formula & space group & system & method & remark & result \\
\hline
Si & - & Al-C pair ($\mathrm{Al_{Si}}$–$\mathrm{C_{i}}$), total spin moment of 1 μB in the 0 charge state and 0 μB in the -1 charge state, with a metastable structure in the 0 charge state & r²SCAN & - & mass-weighted lattice relaxation ΔQ between the 0 and -1 charge states 0.86 amu^½ Å; peak atomic displacement for the 0/-1 charge-state pair 0.09 Å \\
bilayer model 2 of a-SiO$_2$ on top of a-InGaZnO$_4$ & - & O atom (bonded to 2 Si at 1.60 to 1.62 Å with an angle of 131°; 2.3 Å from the defect's centre; 3.8 Å into the amorphous SiO2 from the interface) at an O vacancy with added 2 F (charge 0; 5.3 Å into the amorphous SiO2 from the interface) in a stack & PBEsol ΔSCF on HSE06 geometries & atoms' shifts narrowly missed their lab check; one small model of the interface & defect-induced shift in the O 1s binding energy of the same atom 0.29 eV; O 1s initial-state shift referenced to the same atom without the defect 0.35 eV; final-state term of ΔE$_B$(O 1s) relative to the same atom in the defect-free model -0.06 eV \\
4H-SiC & P63mc & S on C's site next to a vacancy of Si, on the hexagonal site of C and the quasi-cubic site of Si, net spin 2 μB at charge 0 and 1 μB at charge -1 & DD-r2SCAN & the spin is unsure; such values missed their lab check & FWHM at 0 K of the luminescence from electron capture by a centre of charge 0 0.37 eV; full width at half maximum of the emission band at 0 K for hole capture at charge -1 0.36 eV \\
zircon-type HfSiO$_4$ & - & Ti-H pair ($\mathrm{Ti_{Hf}}$–$\mathrm{H_{i}}$), lowest-energy structure taken separately for each charge & r²SCAN & not checked against measurements & lowest eigenvalue of the elastic dipole tensor in charge state +1, with the Fermi level at the VBM (positive for lattice expansion) -9.7 eV; elastic dipole tensor, middle principal component, q = +1, E$_F$ at VBM, positive if the defect expands the lattice -5.2 eV; P$_{max}$(q = +1, E$_F$ = E$_{VBM}$), largest eigenvalue of the elastic dipole tensor (positive = expansion) -1.6 eV \\
the gas-phase dissociative ionization e⁻ + TiCl3(Me-amd) → TiCl2(Me-amd) + Cl⁺ + 2 e⁻ & - & Me-amd: N,N'-dimethylacetamidinato & ωB97M-V//ωB97X-D3(BJ) & not checked against measurements & 0 K thermochemical threshold energy 16.15 eV \\
amorphous ternary oxide containing gallium and zinc in a mole ratio of 2 to 1 & - & Ga atom (bonded to 5 O; 3.12 Å from the defect) at an O vacancy holding two H (charge 0; as two H on metals; the missing O was bonded to 2 Ga and 1 Zn; nearest metals Ga at 1.7 Å, Ga at 1.9 Å, Zn at 2.0 Å, Zn at 3.0 Å and Ga at 3.1 Å) & LAK on r2SCAN geometries & such values missed their lab check; a learned potential made the glass & gallium-71 quadrupolar coupling C_Q 19.9 MHz \\
CHCHC(C)CHCH* decomposition to CHCHCCHCH* + C* on Si-terminated HfSi (210) (axes ordered b < c < a) & - & - & r2SCAN+rVV10//rev-vdW-DF2 & the same calculation in rev-vdW-DF2 missed its lab check; the surface itself rearranges & activation energy (E$_a$) relative to the adsorbed reactant state 0.93 eV \\
amorphous SiO$_2$ surface with an OH density of 4.1 nm⁻² & - & reaction O-H* + O-NbCl4* → (O)2NbCl3* + HCl (later ligand exchange; following O-H* + NbCl5 → O-NbCl4* + HCl; the grafted Nb is bonded to one O and one OH of the surface), periodic surface cell, 1.45 nm² & ωB97M-V//r2SCAN+rVV10 with a CCSD(T) cluster correction & r2SCAN+rVV10 missed its lab check on barriers; a higher saddle may lie on the way; one patch of a glass that a learned potential made & E$_{act}$ 0.65 eV; reverse activation barrier measured from the adsorbed final state 0.25 eV; maximum uphill energy along the full pathway through desorption, from any state to any later one 0.76 eV \\
InMe3 adsorbed on β-Si3N4(0001) with 6.0 Si-H and 6.0 NH per nm² & - & coverage 0.67 per nm², intact & HSE06-D3//r2SCAN+rVV10 & not checked against measurements & adsorption energy (negative if bound) -0.93 eV \\
PtAl$_2$ & Fm$\bar{3}$m & substitutional Na impurity at the Al site & r²SCAN & not checked against measurements & heat of solution of sodium (references: bulk Na and bulk Al) 1.93 eV \\
In-substituted Pbca HfO$_2$ (antipolar orthorhombic), In/(all cations) = 6.25%, compensating O vacancy site fraction = 1.56% & - & epitaxial constraint: polar phase (001), biaxial strain 0%, orientation of lowest energy for this phase, 1 SQS, Hf$_{30}$In$_2$O$_{63}$ & r²SCAN & not checked against measurements & shortest edge length of the pseudo-cubic unit cell 5.040 Å; intermediate pseudocubic lattice constant 5.057 Å; maximum pseudocubic lattice parameter 5.248 Å \\
reaction RhCp(CO)2* + H* → Rh(CO)2* + CpH* on Rh(100) & - & - & rev-vdW-DF2 & the saddle is only one stage's, and another may be higher; DFT didn't follow the whole path & transition-state Rh–C bond length for the bond being broken 2.18 Å; length of the forming C-H bond in the transition state 1.62 Å; rigid-slab imaginary frequency at the first-order saddle point, given as a positive number 860 cm⁻¹; net Bader charge of the adsorbate at the transition state -0.57 e; ZPE(TS) − ZPE(reactant state) -0.01 eV \\
YAG (Y$_3$Al$_5$O$_{12}$) & Ia$\bar{3}$d & substitutional Ni impurity at the Y site & r2SCAN with HSE06 band edges & such peaks were too low in GaN; this method missed its lab check on levels & luminescence band maximum for radiative capture of an electron by the defect with charge 0 3.62 eV \\
thermal ALD of cobalt films on Co(0001) from Co(CO)$_3$(NO), with CH$_3$OH as the second reactant & - & doses: 10 Pa for 2 s then 100 Pa for 10 s, with 5 s purges & a mean-field microkinetic model on optB88-vdW//rev-vdW-DF2 (worse than guessing on published processes) & this model missed its lab check; the model has no sink for the precursor's carbon, so any that stays limits growth; unlimited, CVD-like growth from an endless supply of gas, with solid CoN (which is unstable to its elements at 300 °C, and so stands for an impure film) favoured & net number of Co atoms deposited per unit area per cycle at 200 °C 0.30 atoms/nm² \\
amorphous ternary oxide containing gallium and zinc in a mole ratio of 1 to 2 & - & O atom (bonded to 1 Ga and 3 Zn; 3.97 Å from the defect) at an O vacancy holding one H (charge +1; as H on metal; the missing O was bonded to 1 Ga and 3 Zn; nearest metals Ga at 1.7 Å, Zn at 2.2 Å, Zn at 2.3 Å, Zn at 2.6 Å and Zn at 3.4 Å) & r²SCAN & not checked against measurements; a learned potential made the glass; without the cell's charged background, about 0.2 eV higher per unit of positive charge; with the core hole its sign may differ & initial-state chemical shift of the O 1s binding energy from its mean in the defect-free film 0.07 eV; initial-state ΔBE(O 1s) vs. the same atom without the defect 0.10 eV \\
Ru at the Σ13 (510)[001] symmetric tilt grain boundary in fcc Cu & - & 1.02 solute atoms per nm² & GGA-PBEsol & the same calculation in r2SCAN missed its lab check & segregation energy at the most stable site, relative to the most stable site in bulk Cu (negative = bound) -0.18 eV \\
decomposition of Ni(CH$_2$CHCH$_2$)$_2$* to Ni(CH$_2$CHCH$_2$)(CH$_2$CHCH)* + H* over Ni/Si-terminated NiSi(111) in the presence of coadsorbed N(CH$_3$)$_2$ (2.6 nm⁻²) & - & cell cross-section 1.16 nm^2 & RPBE//rev-vdW-DF2 & the layer rearranges into a higher form than its reference, and a lower one may exist; any barrier to entering the layer is left out & apparent activation barrier, referenced to the gas-phase reactant 1.64 eV \\
Al(111) with no preadsorbed species & - & band of the rock of CH3 bonded to N (mixed with the motion of the slab's own bonds; Al-N stretch of N bonded to Al and two C; the 4th highest in wavenumber of 4 such; one mode per cell) at the reacting site after the step SiMe3(NMe2) → SiMe3* + NMe2*, supercell cross-section 1.1 nm² & rev-vdW-DF2 & such values missed their lab check in r2SCAN+rVV10; the product may have lower forms & harmonic vibrational wavenumber ν̃ 361 cm⁻¹ \\
amorphous In-Ga-Zn oxide (In:Ga:Zn = 5:1:6) & - & O atom (bonded to 2 In and 2 Zn; 3.61 Å from the defect) at an O vacancy holding one H (charge +1; as H on metal; the missing O was bonded to 2 In and 2 Zn; nearest metals Zn at 1.7 Å, In at 2.0 Å, In at 2.6 Å, Zn at 2.8 Å and Zn at 3.0 Å) & LAK on r2SCAN geometries & such values missed their lab check; a learned potential made the glass & ¹⁷O C_Q 1.85 MHz \\
molecule of O$_2$ occupying an interstice in an amorphous oxide of In and Zn in the atomic ratio 2:1 & - & at a site beside a void where it rests at charge 0 as a triplet O2 molecule, with O bonded to Zn at 2.45 Å, and O bonded to In at 2.59 Å, Fermi level at the conduction band minimum, against O2 gas & DD-PBE0 & a learned potential made the glass; not checked against measurements, and a related check on crystals missed; without dispersion; one site in one model; includes a lasting rearrangement of the glass & charged-state formation energy (q = -1) 0.85 eV \\
Mo3Si & Pm-3n & Zn migration by the vacancy mechanism, on Mo's site, paired with a vacancy of Mo, rich limits set by the pure elements or spontaneous vacancies, ignoring other compounds & optB86b-vdW on r2SCAN geometries & the same calculation in r2SCAN missed its lab check; an upper bound; diffusion in real samples may be far faster & diffusion activation energy at the equilibrium vacancy concentration under Mo-rich conditions 3.87 eV; diffusion activation energy at the equilibrium vacancy concentration under Si-rich conditions 3.46 eV \\
C-type Y$_2$O$_3$ & - & Al-H pair ($\mathrm{Al_{Y}}$–$\mathrm{H_{i}}$), charge +2, spin 1/2, on the Y site with 6 O at a mean 2.28 Å, about C1 symmetry, nucleus: O with 1 Al at 1.82 Å and 3 Y at 2.37 to 2.60 Å, 2.83 Å from the atom with the most spin & HSE & - & a$_{iso}$(¹⁷O) -7.41 MHz; axial component of the ¹⁷O hyperfine tensor, (A∥ − A$_{iso}$)/2 -8.88 MHz; ¹⁷O quadrupole coupling constant -2.46 MHz; asymmetry parameter η 0.29; Voronoi spin population of the atom 0.050 electrons; N$_s$↑ − N$_s$↓ in the atom's PAW sphere 0.001 electrons \\
gas-phase dissociation MnCp(CO)2(NCMe) → MnCp(CO)2 + MeCN & - & NCMe: acetonitrile & ωB97M-V//ωB97X-D3(BJ) & not checked against measurements; the double hybrid and the other functionals disagree; a ground state's spin is unsure & dissociation energy at 0 K 1.05 eV \\
gas-phase dissociative ionization e⁻ + MgCl(OtBu) → Mg(OtBu)⁺ (rearranged) + Cl + 2 e⁻ & - & - & CCSD(T)//ωB97X-D3(BJ) & not checked against measurements & 0 K thermochemical threshold energy 11.87 eV \\
NiSi2 & Fm-3m & randomly placed Co atoms on Ni sites, 2.9 per 100 lattice sites, or 9% of the Ni sites & GGA-PBEsol & - & minimum Co–Co nearest-neighbor distance 3.81 Å; minimum Co–Ni nearest-neighbor distance 3.79 Å; minimum Co–Si nearest-neighbor distance 2.29 Å; minimum Ni–Ni nearest-neighbor distance 3.78 Å; minimum Ni–Si nearest-neighbor distance 2.31 Å; minimum Si–Si nearest-neighbor distance 2.63 Å \\
alpha-Al2O3 & R-3c & Ge on Al's site next to Hf on Al's site, charge -1, spin 1/2, about C3 symmetry, nucleus: O with 4 Al at 1.81 to 2.02 Å, 4.2 Å from the atom with the most spin, mean of 3 alike & HSE & - & a$_{iso}$(¹⁷O) -3.45 MHz; axial component of the ¹⁷O hyperfine tensor, (A∥ − A$_{iso}$)/2 -0.43 MHz; Voronoi spin population of the atom 0.002 electrons; atomic p spin population ρ$_p$ (PAW sphere) 0.001 electrons \\
SiH$_4$* → SiH$_3$* + H* step on Si-terminated t-WSi$_2$(112) at a CH$_3$ precoverage of 4.8 nm⁻² & - & cell cross-section 1.24 nm^2 & r2SCAN+rVV10//rev-vdW-DF2 & the same calculation in rev-vdW-DF2 missed its lab check on clean surfaces' barriers; the saddle is mainly another motion than the bond's breaking; it binds differently on the clean surface & transition-state destabilisation relative to the clean surface, both energies referenced to the gas (positive = less stable) 0.40 eV \\
amorphous Ga$_2$O$_3$ & - & O atom (bonded to 3 Ga; 2.36 Å from the defect) at an O vacancy (charge +2; the missing O was bonded to 3 Ga; nearest metals Ga at 2.1 Å, Ga at 2.2 Å, Ga at 3.0 Å, Ga at 3.1 Å and Ga at 3.3 Å) & r²SCAN & not checked against measurements; a learned potential made the glass; without the cell's charged background, about 0.2 eV higher per unit of positive charge; with the core hole its sign may differ & initial-state chemical shift of the O 1s binding energy from its mean in the defect-free film 0.95 eV; initial-state ΔBE(O 1s) vs. the same atom without the defect 0.80 eV \\
F_O in amorphous In-Ga-Zn-O (In:Ga:Zn = 4:1:1) & - & O site, first-shell In at 2.05, 2.18, 2.26 and 2.46 Å in the undefected cell & HSE06 (relaxed in HSE06) & a learned potential made the glass; not checked against measurements; one site in one model & Fermi level, counted upwards from the conduction band minimum, at which the ion takes two electrons and parts into a neutral O vacancy and a distant ion (charge +1) 0.98 eV \\
SrO & Fm$\bar{3}$m & cleavage along the (211) plane, cleaved between atomic layers 1.05 Å apart, each surface terminated by both Sr and O & r²SCAN & - & unrelaxed separation energy at an opening displacement of 0.15 Å 0.070 J m⁻²; unrelaxed separation energy at an opening displacement of 0.3 Å 0.251 J m⁻²; unrelaxed separation energy at an opening displacement of 0.45 Å 0.510 J m⁻²; unrelaxed separation energy at an opening displacement of 0.6 Å 0.817 J m⁻²; unrelaxed separation energy at an opening displacement of 0.8 Å 1.266 J m⁻²; unrelaxed separation energy at an opening displacement of 0.87 Å 1.427 J m⁻² \\
oxygen vacancy (V_O) in amorphous indium lanthanum oxide with In:La = 5:1 & - & - & HISS & a learned potential made the glass; not checked against measurements; some of its traps are shallow in r2SCAN, and may ionise in a larger cell; at some sites another trap is over 1 eV lower & standard deviation of the (+2/0) charge transition level over sites 0.49 eV; σ[ε(+2/0)] over sites, any downhill hops included for each charge state 0.52 eV; standard deviation across sites of the ε(+2/0) level, with the +2 and 0 states at the same site 0.51 eV \\
polar o-Hf$_{0.5}$Zr$_{0.5}$O$_2$ with 6.25% of the cations replaced by Pr and 1.56% of the O sites left vacant as compensation & - & 0 GPa, Hf$_{15}$Zr$_{15}$Pr$_2$O$_{63}$ quasirandom supercell, single configuration & DFT-LDA & - & mean static k value at fixed strain 23.4; static k value along the long a-axis at fixed strain 20.5; ε$_{22}$^S (static) 24.9; polar-axis (c) static dielectric constant, strain-clamped 24.9 \\